First-principles data

| compound | space group | system | functional | remark | result |
|---|---|---|---|---|---|
| amorphous SiO2 with 4.1 OH/nm² | - | gain peak (mostly the Si-O stretch of OH bonded to Si; the higher in wavenumber of 2 such) in the infrared difference spectrum (after less before, reacting groups only, field normal to the surface, 20 cm-1 line width) of the step O-SiHCl2* + H2O → O-SiHCl(OH)* + HCl (earlier: SiHCl3 binds at O-H and loses Cl as HCl), 1.5 nm² cell | r2SCAN+rVV10 | not checked against measurements; one small patch, and a learned potential made the glass; the product may have lower forms | per-cell gain in infrared absorption intensity, given as that of one equally tall line 22 km/mol |
| wurtzite GaN | - | cobalt interstitial, charge +1, spin 1, about C3v symmetry, nucleus: Ga with 4 N at 1.94 to 1.96 Å, 3.81 Å from the atom with the most spin, mean of 3 alike | r2SCAN on HSE06 geometries | - | nuclear quadrupole coupling constant (NQCC) of gallium-69 -2.95 MHz; local spin population from Voronoi analysis 0.001 electrons |
| H-covered AlN(000-1) | - | reaction H* + H* → H2(g) (recombinative desorption) at two neighbouring top atoms (N-H and N-H), H on three top atoms in four, 1.00 nm² cell | r2SCAN+rVV10 | not checked against measurements | energy of reaction to the separated products 4.81 eV |
| CuAu-I ordered InGaAs2 | P-4m2 | vacancy of In next to interstitial H, an ordered alloy, in its lowest form at each charge | HSE | not checked against measurements | (0/-1) charge transition level above the VBM at -1.5% hydrostatic volume change 0.081 eV; (0/-1) charge transition level above the VBM at +1.5% hydrostatic volume change 0.034 eV; ε(0/-1) − E_VBM at -2% biaxial (001) strain 0.156 eV; ε(0/-1) − E_VBM for the lowest-energy orientation under uniaxial stress along tetragonal [100] at -1% strain 0.100 eV; ε(0/-1) − E_VBM for the lowest-energy orientation under uniaxial stress along tetragonal [100] at +1% strain 0.055 eV |